Ga3AsS3 (space group Cm) / the study of doping limits (r²SCAN+rVV10, against HSE06's band edges) / p-type Fermi-level pinning energy above the valence-band maximum 1.21 eV / n-type pinning energy below the CBM 0.64 eV / lesser of the p-type doping limit above E_V and the n-type doping limit below E_C 0.64 eV
lithium cadmium aluminum telluride LiCd2Al5Te10 (space group I-4) / the study of doping limits (r²SCAN+rVV10, against HSE06's band edges) / p-type Fermi-level pinning energy above the valence-band maximum 0.88 eV / n-type pinning energy below the CBM 1.12 eV / lesser of the p-type doping limit above E_V and the n-type doping limit below E_C 0.88 eV
strontium tin telluride Sr3SnTe4 (space group R3m) / the study of doping limits (r²SCAN+rVV10, against HSE06's band edges) / p-type Fermi-level pinning energy above the valence-band maximum -0.52 eV / n-type pinning energy below the CBM 0.45 eV
potassium copper indium oxide KCuIn2O4 (space group P-3m1) / the study of doping limits (r²SCAN, against HSE06's band edges) / p-type Fermi-level pinning energy above the valence-band maximum -0.37 eV / n-type pinning energy below the CBM 1.05 eV
Cu4Si5O12 (space group I-4) / the study of doping limits (r²SCAN, against HSE06's band edges) / p-type Fermi-level pinning energy above the valence-band maximum -0.85 eV / n-type pinning energy below the CBM 1.83 eV
magnesium zinc oxide MgZn2O3 (space group Cmc21) / the study of doping limits (r²SCAN, against HSE06's band edges) / p-type Fermi-level pinning energy above the valence-band maximum 0.13 eV / n-type pinning energy below the CBM -1.29 eV
CuAu-I ordered InGaAs2 (space group P-4m2) / the study of doping limits (r²SCAN+rVV10, against HSE06's band edges) / p-type Fermi-level pinning energy above the valence-band maximum -0.67 eV / n-type pinning energy below the CBM -0.77 eV
indium antimonate (InSbO4) (space group P21/c) / the study of doping limits (r²SCAN+rVV10, against HSE06's band edges) / p-type Fermi-level pinning energy above the valence-band maximum 1.69 eV / n-type pinning energy below the CBM -1.27 eV
CsSiTe2 (space group I-42m) / the study of doping limits (r²SCAN, against HSE06's band edges) / p-type Fermi-level pinning energy above the valence-band maximum 0.79 eV
magnesium zinc selenide Mg8ZnSe9 (space group P3m1) / the study of doping limits (r²SCAN+rVV10, against HSE06's band edges) / p-type Fermi-level pinning energy above the valence-band maximum 0.33 eV / n-type pinning energy below the CBM 0.69 eV / lesser of the p-type doping limit above E_V and the n-type doping limit below E_C 0.33 eV
potassium zinc sulfide K2ZnS2 (space group Ibam) / the study of doping limits (r²SCAN, against HSE06's band edges) / p-type Fermi-level pinning energy above the valence-band maximum 0.11 eV / n-type pinning energy below the CBM 0.67 eV
lithium thallium titanium selenide Li3TlTiSe4 (space group Pnma) / the study of doping limits (r²SCAN+rVV10, against HSE06's band edges) / p-type Fermi-level pinning energy above the valence-band maximum 0.57 eV / n-type pinning energy below the CBM 0.92 eV / lesser of the p-type doping limit above E_V and the n-type doping limit below E_C 0.57 eV
SmBN2 (space group R-3c) / the study of doping limits (r²SCAN, against HSE06's band edges) / p-type Fermi-level pinning energy above the valence-band maximum 0.68 eV / n-type pinning energy below the CBM -0.15 eV
silver magnesium scandium sulfide AgMg6ScS8 (space group Fm-3m) / the study of doping limits (r²SCAN, against HSE06's band edges) / p-type Fermi-level pinning energy above the valence-band maximum 1.10 eV / n-type pinning energy below the CBM 1.88 eV / lesser of the p-type doping limit above E_V and the n-type doping limit below E_C 1.10 eV
calcium monoselenide (CaSe) (space group P63/mmc) / the study of doping limits (r²SCAN, against HSE06's band edges) / p-type Fermi-level pinning energy above the valence-band maximum -0.59 eV / n-type pinning energy below the CBM -0.88 eV / higher of the two doping limits, each measured into the gap from its band edge -0.59 eV
beryllium scandium telluride BeSc2Te4 (space group Pnma) / the study of doping limits (r²SCAN+rVV10, against HSE06's band edges) / p-type Fermi-level pinning energy above the valence-band maximum -0.40 eV / n-type pinning energy below the CBM 0.21 eV
PbBe3O4 (space group P-62c) / the study of doping limits (r²SCAN, against HSE06's band edges) / p-type Fermi-level pinning energy above the valence-band maximum 0.83 eV
ZnSiP2 (space group Pna21) / the study of doping limits (r²SCAN, against HSE06's band edges) / p-type Fermi-level pinning energy above the valence-band maximum -0.05 eV / n-type pinning energy below the CBM 0.16 eV / higher of the two doping limits, each measured into the gap from its band edge 0.16 eV
ordered Ge0.25Si0.75 (space group P-3m1) / the study of doping limits (r²SCAN, against HSE06's band edges) / p-type Fermi-level pinning energy above the valence-band maximum -1.69 eV / n-type pinning energy below the CBM -0.72 eV
ZnLi2Si2Te2Se4 (space group Fdd2) / the study of doping limits (r²SCAN, against HSE06's band edges) / p-type Fermi-level pinning energy above the valence-band maximum 0.88 eV / n-type pinning energy below the CBM 1.27 eV / lesser of the p-type doping limit above E_V and the n-type doping limit below E_C 0.88 eV
zincblende boron monophosphide (space group F-43m) / the study of doping limits (r²SCAN, against HSE06's band edges) / p-type Fermi-level pinning energy above the valence-band maximum -0.94 eV / n-type pinning energy below the CBM -1.01 eV
CuSr4Li7Si4O16 (space group P-4) / the study of doping limits (r²SCAN, against HSE06's band edges) / p-type Fermi-level pinning energy above the valence-band maximum -0.92 eV / n-type pinning energy below the CBM 3.85 eV
MgB12C2 (space group Imma) / the study of doping limits (r²SCAN, against HSE06's band edges) / p-type Fermi-level pinning energy above the valence-band maximum -0.01 eV / n-type pinning energy below the CBM 0.59 eV
AlCuSi2P4 (space group I-4) / the study of doping limits (r²SCAN, against HSE06's band edges) / p-type Fermi-level pinning energy above the valence-band maximum 0.33 eV / n-type pinning energy below the CBM 0.01 eV
GaZnPS (space group Pmn21) / the study of doping limits (r²SCAN, against HSE06's band edges) / p-type Fermi-level pinning energy above the valence-band maximum 0.19 eV / n-type pinning energy below the CBM 0.73 eV / lesser of the p-type doping limit above E_V and the n-type doping limit below E_C 0.19 eV
calcium beryllium phosphide Ca2BeP2 (space group Ibam) / the study of doping limits (r²SCAN+rVV10, against HSE06's band edges) / p-type Fermi-level pinning energy above the valence-band maximum -0.19 eV / n-type pinning energy below the CBM 0.24 eV
magnesium gallium aluminum telluride MgGaAlTe4 (space group I-4) / the study of doping limits (r²SCAN+rVV10, against HSE06's band edges) / p-type Fermi-level pinning energy above the valence-band maximum 0.74 eV / n-type pinning energy below the CBM 0.67 eV / lesser of the p-type doping limit above E_V and the n-type doping limit below E_C 0.67 eV
MgB2C2 (space group Cmce) / the study of doping limits (r²SCAN, against HSE06's band edges) / p-type Fermi-level pinning energy above the valence-band maximum 0.47 eV / n-type pinning energy below the CBM -0.33 eV
lithium barium copper arsenide Li3Ba4CuAs4 (space group P63/mmc) / the study of doping limits (r²SCAN, against HSE06's band edges) / p-type Fermi-level pinning energy above the valence-band maximum -0.52 eV / n-type pinning energy below the CBM 0.45 eV
Al2MgGeP4 (space group I-4) / the study of doping limits (r²SCAN, against HSE06's band edges) / p-type Fermi-level pinning energy above the valence-band maximum 1.12 eV / n-type pinning energy below the CBM 0.51 eV / lesser of the p-type doping limit above E_V and the n-type doping limit below E_C 0.51 eV
B2AsP (space group P-4m2) / the study of doping limits (r²SCAN+rVV10, against HSE06's band edges) / p-type Fermi-level pinning energy above the valence-band maximum -1.03 eV / n-type pinning energy below the CBM -0.32 eV
Mg2SeS (space group P4/mmm) / the study of doping limits (r²SCAN+rVV10, against HSE06's band edges) / p-type Fermi-level pinning energy above the valence-band maximum 0.26 eV / n-type pinning energy below the CBM -0.15 eV / higher of the two doping limits, each measured into the gap from its band edge 0.26 eV